DFT results

| Compound | Case | Method | Remark | Result |
|---|---|---|---|---|
| amorphous HfO2 with 6.7 OH per nm² | reaction O-H* + HfCl4 → O-HfCl3* + HCl at a full inhibitor layer of isopropanol (bound by iPrOH + OH* → C3H7O* + H2O; 5.0 per nm²), 1.19 nm² cell, gas at 10 Pa | transition-state theory on HSE06-D3(BJ)//r2SCAN+rVV10 | not checked against measurements; from a constrained structure, not a true saddle; one patch of a glass that a learned potential made; with estimated vibrations | log k (base 10, k in s⁻¹) for the surface reaction from the adsorbed state at 250 °C -10.6 |
| W(110) with a (2×1) array of threefold-coordinated O adatoms at a coverage of 0.5 ML | reaction [C2H6N]* + Ru(EtCp)2 → EtCp* + [C2H6N]Ru(EtCp) (Ru(EtCp)2 = bis(ethylcyclopentadienyl)ruthenium) at a full inhibitor layer of (dimethylamino)trimethylsilane (bound by SiMe3(NMe2) → SiC3H9* + C2H6N*; 1.2 per nm²), 1.70 nm² supercell, gas pressure 10 Pa | transition-state theory on rev-vdW-DF2//r2SCAN+rVV10 | not checked against measurements; an inhibitor lifts off the surface, over an unknown barrier; from a constrained structure, not a true saddle; with estimated vibrations | log k (base 10, k in s⁻¹) for the surface reaction from the adsorbed state at 250 °C -22.7 |
| a-SiO₂ with a surface OH coverage of 4.1 per nm² | reaction Ru(PhEt)(Et-chd) → Ru(PhEt)* + Et-chd (Ru(PhEt)(Et-chd) = (1-ethyl-1,4-cyclohexadiene)(ethylbenzene)ruthenium) at a full inhibitor layer of (dimethylamino)trimethylsilane (bound by SiMe3(NMe2) + H* → SiC3H9* + C2H7N; 2.8 per nm²), 1.45 nm² supercell, gas pressure 10 Pa | transition-state theory on optB88-vdW//r2SCAN+rVV10 | not checked against measurements; a higher saddle may lie on the way; crowded by its periodic images; from a constrained structure, not a true saddle; one patch of a glass that a learned potential made; the constraint may raise the top; the slab has a lower form; the true top may be higher; with estimated vibrations | log k (base 10, k in s⁻¹) for the surface reaction from the adsorbed state at 250 °C -24.1 |
| a-Al₂O₃ with a surface OH coverage of 7.2 per nm² | reaction [C2H3O2]* + MoO2(acac)2 → acac* + [C2H3O2]MoO2(acac)* (MoO2(acac)2 = bis(acetylacetonato)dioxomolybdenum) at a full inhibitor layer of acetic acid (bound by AcOH + OH* → C2H3O2* + H2O; 5.4 per nm²), less one molecule per cell,, 1.11 nm² supercell, gas pressure 10 Pa | transition-state theory on rev-vdW-DF2//r2SCAN+rVV10 | not checked against measurements; from a constrained structure, not a true saddle; one patch of a glass that a learned potential made; the reference layer relaxed to a lower form; the slab has a lower form; with estimated vibrations | log k (base 10, k in s⁻¹) for the surface reaction from the adsorbed state at 250 °C -12.4 |
| OH/H₂O-terminated GaN(0001), with OH on 3/4 and H₂O on 1/4 of the topmost Ga atoms | reaction MoF6 → MoF5* + F*, 1.05 nm² supercell, gas pressure 10 Pa | transition-state theory on rev-vdW-DF2//r2SCAN+rVV10 | this method missed its lab check on sticking probabilities; includes a surface proton's move; other bonds change too; the polar slab has an unscreened field; the saddle may be that of another motion; the slab has a lower form; with estimated vibrations | log k (base 10, k in s⁻¹) for the surface reaction from the adsorbed state at 250 °C 1.7 |
| NH₂/H-terminated Si(100)-(2×1) (one of each per dimer, all NH₂ on the same side of the dimer row) | reaction [C4H9S]* + Ru(EtCp)2 → EtCp* + [C4H9S]Ru(EtCp) (Ru(EtCp)2 = bis(ethylcyclopentadienyl)ruthenium) at a full inhibitor layer of butanethiol (bound by BuSH + NH2* → C4H9S* + NH3; 3.4 per nm²), 1.18 nm² supercell, gas pressure 10 Pa | transition-state theory on HSE06-D3(BJ)//r2SCAN+rVV10 | not checked against measurements; from a constrained structure, not a true saddle; with estimated vibrations | log k (base 10, k in s⁻¹) for the surface reaction from the adsorbed state at 250 °C -39.6 |
| clean molybdenum (110) surface | reaction MoO2Cl2 → MoO2Cl2* (between the inhibitors) at a full inhibitor layer of butanethiol (bound by BuSH → C4H9S* + ½ H2; 5.9 per nm²), less one molecule per cell,, 1.54 nm² supercell, gas pressure 10 Pa | transition-state theory on rev-vdW-DF2//r2SCAN+rVV10 | not checked against measurements; from a constrained structure, not a true saddle; the adsorbed precursor is ionized, so this holds only at about one per cell; the top may be a constrained point on the way into the layer; with estimated vibrations | log k (base 10, k in s⁻¹) for the surface reaction from the adsorbed state at 400 °C 9.3 |
| clean ruthenium (0001) surface | reaction CoCp(CO)2 → C7H4CoO2* + H* (by C-H scission; CoCp(CO)2 = dicarbonyl(cyclopentadienyl)cobalt) at a full inhibitor layer of acetic acid (bound by AcOH → C2H3O2* + ½ H2; 7.6 per nm²), 1.57 nm² supercell, gas pressure 10 Pa | transition-state theory on optB88-vdW//r2SCAN+rVV10 | not checked against measurements; a structure isn't fully relaxed; a surface atom is drawn up, over an unknown barrier; from a constrained structure, not a true saddle; the inhibitors move aside, over an unknown barrier; with estimated vibrations | log k (base 10, k in s⁻¹) for the surface reaction from the adsorbed state at 250 °C -46.1 |
| amorphous WO3 with 4.1 OH per nm² (a model of tungsten's native oxide) | reaction O-H* + Mo(NMe2)4 → O-Mo(NMe2)3* + HNMe2 (Mo(NMe2)4 = tetrakis(dimethylamido)molybdenum), 1.46 nm² cell, gas at 10 Pa | transition-state theory on optB88-vdW//r2SCAN+rVV10 | r2SCAN+rVV10 missed its lab check on sticking probabilities; a lower path may exist; one patch of a glass that a learned potential made | log k (base 10, k in s⁻¹) for the surface reaction from the adsorbed state at 250 °C 12.5; log10(k_rev/s⁻¹) at 250 °C 7.2; log10 of the reactive sticking probability at 250 °C 0.0 |
| bare TiN(100) slab | reaction NiCp2 → C10H9Ni* + H* (by C-H scission, with the H going to the surface's N; NiCp2 = bis(cyclopentadienyl)nickel), 1.16 nm² supercell, gas pressure 10 Pa | transition-state theory on optB88-vdW//r2SCAN+rVV10 | r2SCAN+rVV10 missed its lab check on sticking probabilities; a higher saddle may lie on the way; a lower path may exist; the adsorbed molecule has a nearly broken bond; with estimated vibrations | log k (base 10, k in s⁻¹) for the surface reaction from the adsorbed state at 250 °C -2.2 |
| clean copper (111) surface | reaction Ru(acac)2(CO)2 → C12H13O6Ru* + H* (by C-H scission; Ru(acac)2(CO)2 = bis(acetylacetonato)dicarbonylruthenium), 1.48 nm² supercell, gas pressure 10 Pa | transition-state theory on rev-vdW-DF2//r2SCAN+rVV10 | this method missed its lab check on sticking probabilities; the adsorbed molecule has a nearly broken bond; with estimated vibrations | log k (base 10, k in s⁻¹) for the surface reaction from the adsorbed state at 250 °C -2.2 |
| amorphous Si3N4 with 4.3 NH2 and 4.3 NH per nm² | reaction [C6H12BO2]* + Ru(tmm)(CO)3 → [C6H12BO2]Ru(tmm)(CO)2* + CO (Ru(tmm)(CO)3 = tricarbonyl(trimethylenemethane)ruthenium) at a full inhibitor layer of pinacolborane (bound by HBpin + H* → BC6H12O2* + H2; 1.7 per nm²), less one molecule per cell,, 1.16 nm² cell, gas at 10 Pa | transition-state theory on HSE06-D3(BJ)//r2SCAN+rVV10 | not checked against measurements; its edge-sharing tetrahedra may be unusually reactive; one patch of a glass that a learned potential made; the slab has a lower form; with estimated vibrations | log k (base 10, k in s⁻¹) for the surface reaction from the adsorbed state at 250 °C -6.8 |
| bare CoSi2(111), ending in a Si-Co-Si trilayer | reaction [C6H6N]* + MoCl5 → Cl* + [C6H6N]MoCl4 at a full inhibitor layer of aniline (bound by aniline → C6H6N* + H*; 3.6 per nm²), 1.10 nm² cell, gas at 10 Pa | transition-state theory on rev-vdW-DF2//r2SCAN+rVV10 | not checked against measurements; an unconfirmed saddle; the adsorbed precursor is ionized, so this holds only at about one per cell; with estimated vibrations | log k (base 10, k in s⁻¹) for the surface reaction from the adsorbed state at 400 °C -2.3 |
| clean cobalt (0001) surface | reaction MoCl5 → MoCl4* + Cl* at a full inhibitor layer of butanethiol (bound by BuSH → C4H9S* + ½ H2; 6.1 per nm²), 1.47 nm² supercell, gas pressure 10 Pa | transition-state theory on rev-vdW-DF2//r2SCAN+rVV10 | not checked against measurements; a surface atom is drawn up, over an unknown barrier; from a constrained structure, not a true saddle; the adsorbed precursor is ionized, so this holds only at about one per cell; with estimated vibrations | log k (base 10, k in s⁻¹) for the surface reaction from the adsorbed state at 400 °C -13.3 |
| Si0.5Ge0.5(100), with OH on each dimer's Si and H on its Ge, on alternate sides of the row | reaction O-[C3H9Si]* + HfCl4 → O-HfCl3* + [C3H9Si]Cl at a full inhibitor layer of (dimethylamino)trimethylsilane (bound by SiMe3(NMe2) + H* → SiC3H9* + C2H7N; 3.3 per nm²), less one molecule per cell,, 1.22 nm² cell, gas at 10 Pa | transition-state theory on optB88-vdW//r2SCAN+rVV10 | not checked against measurements; one random arrangement of the alloy; with estimated vibrations | log k (base 10, k in s⁻¹) for the surface reaction from the adsorbed state at 250 °C -8.7 |
| Ge(100) (2×1) reconstructed surface with every dimer atom capped by one H | reaction Ru(EtCp)2 → Ru(EtCp)* + EtCp* (with further changes of bonds; Ru(EtCp)2 = bis(ethylcyclopentadienyl)ruthenium), 1.28 nm² supercell, gas pressure 10 Pa | transition-state theory on optB88-vdW//r2SCAN+rVV10 | r2SCAN+rVV10 missed its lab check on sticking probabilities; a lower path may exist; other bonds change too; with estimated vibrations | log k (base 10, k in s⁻¹) for the surface reaction from the adsorbed state at 250 °C -14.6 |
| amorphous MoO₃, OH coverage 4.1 nm⁻² (native MoOx model) | reaction O-H* + MoO2Cl2 → O-MoO2Cl* + HCl at a full inhibitor layer of ethanol (bound by EtOH + OH* → C2H5O* + H2O; 3.4 per nm²), 1.46 nm² supercell, gas pressure 10 Pa | transition-state theory on HSE06-D3(BJ)//r2SCAN+rVV10 | not checked against measurements; from a constrained structure, not a true saddle; one patch of a glass that a learned potential made; with estimated vibrations | log k (base 10, k in s⁻¹) for the surface reaction from the adsorbed state at 400 °C 3.9 |
| amorphous Si₂N₂O (1.7 NH₂/nm², 3.4 OH/nm², 3.4 NH/nm²) | reaction O-H* + Ru(EtCp)2 → O-Ru(EtCp)* + EtCpH (Ru(EtCp)2 = bis(ethylcyclopentadienyl)ruthenium) at a full inhibitor layer of (dimethylamino)trimethylsilane (bound by SiMe3(NMe2) + H* → SiC3H9* + C2H7N; 2.5 per nm²), 1.18 nm² supercell, gas pressure 10 Pa | transition-state theory on ωB97M-V//r2SCAN+rVV10 | not checked against measurements; from a constrained structure, not a true saddle; its edge-sharing tetrahedra may be unusually reactive; one patch of a glass that a learned potential made; the slab has a lower form; with estimated vibrations | log k (base 10, k in s⁻¹) for the surface reaction from the adsorbed state at 250 °C -34.4 |
| amorphous TiO₂ with 4.1 OH per nm² after the reaction O-H* + Mo(PhEt)2 → O-Mo(PhEt)(PhEt·H)* | reaction Mo(PhEt)(PhEt·H)* + H2 → MoH(PhEt)(PhEt·H)* + H* (with that H on an atom that held the fragment), 1.46 nm² supercell, gas pressure 10 Pa | transition-state theory on HSE06-D3(BJ)//r2SCAN+rVV10 | not checked against measurements; a lower path may exist; one patch of a glass that a learned potential made; the precursor's own reaction is doubtful; with estimated vibrations | log k (base 10, k in s⁻¹) for the surface reaction from the adsorbed state at 250 °C -1.5 |
| (0001) facet of hexagonal La₂O₃ bearing 10.0 hydroxyl (OH) groups per square nanometer | reaction O-H* + Hf(NMe2)4 → O-Hf(NMe2)3* + HNMe2 (Hf(NMe2)4 = tetrakis(dimethylamido)hafnium) at a full inhibitor layer of aniline (bound by aniline + OH* → C6H6N* + H2O; 3.3 per nm²), 1.20 nm² supercell, gas pressure 10 Pa | transition-state theory on rev-vdW-DF2//r2SCAN+rVV10 | not checked against measurements; a higher saddle may lie on the way; an unconfirmed saddle; the slab has a lower form; the surface has many forms, and lower ones may exist; with estimated vibrations | log k (base 10, k in s⁻¹) for the surface reaction from the adsorbed state at 250 °C -13.1 |